| Crystal | System | Functional | Remark | Result |
|---|---|---|---|---|
| OH-terminated α-cristobalite SiO$_2$(101) with 4.9 single Si-OH groups per nm² | band of the bend of OH bonded to Si (the lower in wavenumber of 2 such; one mode per cell) at the reacting site after the step O-HfCl3* + NH3 → O-HfCl2(NH2)* + HCl (earlier: HfCl4 binds at O-H and loses Cl as HCl), in-plane cell area of 1.6 nm² | rev-vdW-DF2 | such values missed their lab check in r2SCAN+rVV10; the product may have lower forms; less sure, as it couples to atoms that were held | harmonic vibrational wavenumber ν̃ 854 1/cm |
| H-covered Si(001)-2×1 | band of the scissor of SiH2 bonded to two Si (2 modes per cell) at the reacting site before the step H* + H* → H2(g) (with both atoms from the first of two neighbouring top atoms that aren't dimerised (SiH-H and SiH-H); each site atom also has an outer H), 2.4 nm² cell | r2SCAN+rVV10 | - | intensity-weighted average harmonic wavenumber 912 1/cm; harmonic wavenumber with deuterium substituted for hydrogen 658 1/cm |